crystal, case, method, remark, Al-H separation at the saddle point (bond formed in the reaction) [Å], "Al-H interatomic distance at the saddle point, shorter of two bonds the reaction breaks [Å]", "Al–H distance at the saddle point, longer of two bonds broken by the reaction [Å]", lower bound on the imaginary frequency of the transition state [1/cm]
H-covered Al(111) (3.6 H atoms per nm² on the terrace), "etch step *AlH2 + *H → AlH3(g) (the Al is an adatom, and takes H from the terrace), surface area of 1.10 nm² per cell", r2SCAN+rVV10, the saddle may be that of another motion, 2.68, 1.64, 3.44, 163